Calculated properties

[r2SCAN] Zn2Cd4Se3STe2 [Cm, no. 8] (remark: doubtful: it includes the strain energy of another functional's geometry): mixing energy relative to Cd2ZnS2Te and Cd2ZnSe2Te in the P3m1 structure = 8.537 meV atom⁻¹